Calculated properties

[PET-OMAD-S (machine-learned potential)] AlB2P3 (P3m1), at a pressure of 8 GPa: average volume per atom = 13 Å3/atom
[GGA-PBEsol] rock-salt TiC, ε_[001] = +0.75%, uniaxial: ρ_0 × λ (∥ c) = 23.61 10⁻¹⁶ Ω m², energy relative to the unstrained structure = 0.823 meV per atom, longitudinal stress in uniaxial tension (+) or compression (−) = 3.579 GPa, mean carrier speed at the Fermi energy = 5.597 10⁵ m/s
[r²SCAN] InHBr (C2/m) (remark: without LO-TO splitting): top zone-centre optical mode = 4394 1/cm
[r2SCAN+rVV10+SOC] ZnPb3SSe3 (Amm2): heat of formation = -0.5 eV/atom